crystal  system  method  remark  molecular adsorption energy (negative if bound) [eV]
amorphous SiO2 film surface with an areal OH density of 4.1/nm²  tricarbonyl(2,3-dimethylbutadiene)ruthenium adsorbed on a full inhibitor layer of (dimethylamino)trimethylsilane (bound by SiMe3(NMe2) + H* → SiC3H9* + C2H7N; 2.8 per nm²), less one molecule per cell,, 1.45 nm² cell  optB88-vdW//r2SCAN+rVV10  not checked against measurements; one patch of a glass that a learned potential made; the slab has a lower form  -0.86